Simulation summary

Within r2SCAN-L, Ag2InSnSb2 in Cm (remark: doubtful) is found to have an energy relative to the composition-weighted average of AgInSb and AgSnSb in their Ima2 forms of -1.769 meV per atom.